Calculated properties

We ran PBE0-D3(BJ)/SMD//B3LYP-D4 on aqueous Si-O scission with OH⁻ as the etching species (Si(OH)2F-OSiH3 cluster for SiO2) (1 M etchant, 3 more waters treated explicitly, associative channel) (remark: this method missed its lab check) and found that its overall free-energy barrier ΔG‡ (25 °C, largest climb from the reactants or any earlier minimum) is 58.6 kJ mol⁻¹ and its log10 of the per-bond transition state theory rate in s⁻¹ at 25 °C in 1 M etchant is 2.5. When the cleavage of the Ge–Si bond by HF in water for the Ge(OH)2F-SiH3 cluster model of SiGe (1 M etchant, 3 more waters treated explicitly, associative channel) is calculated with PBE0-D3(BJ)/SMD//B3LYP-D4 (remark: this method missed its lab check; ωB97M-V's barriers for Ge and SiGe are far above those from measured etch rates), the overall free-energy barrier ΔG‡ (25 °C, largest climb from the reactants or any earlier minimum) is 187.8 kJ mol⁻¹ and the log10 of the per-bond transition state theory rate in s⁻¹ at 25 °C in 1 M etchant is -20.1. We ran PBE0-D3(BJ)/SMD//B3LYP-D4 on the aqueous oxidation of the Si-Si bond of Si(SiH3)2(OH)-SiH3 (a cluster model of silicon) by H2O2 (6 further explicit waters, etchant at 1 mol/L, an alternative to the lowest path found, multistep oxidation) (remark: this method missed its lab check) and found that its overall free-energy barrier ΔG‡ (25 °C, largest climb from the reactants or any earlier minimum) is 85.1 kJ mol⁻¹. When Si–O bond cleavage in Si(OSiH3)F2-OSiH3 (SiO2 cluster model) by two HF molecules in aqueous solution (with 3 extra waters treated explicitly, 1 mol L⁻¹ preassembled etchant, via an associative path other than the lowest path identified) is calculated with PBE0-D3(BJ)/SMD//B3LYP-D4 (remark: this method missed its lab check), the overall free-energy barrier ΔG‡ (25 °C, largest climb from the reactants or any earlier minimum) is 60.1 kJ mol⁻¹. We ran ωB97M-V/C-PCM//B3LYP-D4 on the cleavage of the Ge–O bond by aqueous F⁻ in the Ge(OH)3-OGe(OH)3 cluster model of GeO2 (3 additional explicit waters, etchant concentration 1 mol/L, associative mechanism, alternative to the lowest-energy path located) (remark: this method missed its lab check) and found that its overall free-energy barrier ΔG‡ (25 °C, largest climb from the reactants or any earlier minimum) is 78.5 kJ mol⁻¹. When the aqueous oxidation of the Si-Si bond of SiH3-SiH3 (a cluster model of silicon) by HO2⁻ (3 further explicit waters, etchant at 1 mol/L, multistep oxidation) is calculated with ωB97M-V/C-PCM//B3LYP-D4 (remark: this method missed its lab check), the overall free-energy barrier ΔG‡ (25 °C, largest climb from the reactants or any earlier minimum) is 42.4 kJ mol⁻¹ and the log10 of the per-bond transition state theory rate in s⁻¹ at 25 °C in 1 M etchant is 5.4. We ran ωB97M-V/C-PCM//B3LYP-D4 on the aqueous cleavage of the Si-O bond of Si(OH)3-OSi(OH)3 (a cluster model of SiO2) by water (helped by NH4⁺) (1 M etchant, 3 more waters treated explicitly, associative channel) (remark: this method missed its lab check) and found that its overall free-energy barrier ΔG‡ (25 °C, largest climb from the reactants or any earlier minimum) is 85.4 kJ mol⁻¹ and its log10 of the per-bond transition state theory rate in s⁻¹ at 25 °C in 1 M etchant is -2.2. When the aqueous oxidation of the Ge-H bond of Ge(SiH3)2F-H (a cluster model of SiGe) by peracetic acid (3 further explicit waters, etchant at 1 mol/L, an alternative to the lowest path found, one-step oxidation) is calculated with ωB97M-V/SMD//B3LYP-D4 (remark: this method missed its lab check; probably too high, as this functional overestimates saddles with a long O-O bond; ωB97M-V's barriers for Ge and SiGe are far above those from measured etch rates), the overall free-energy barrier ΔG‡ (25 °C, largest climb from the reactants or any earlier minimum) is 128.1 kJ mol⁻¹.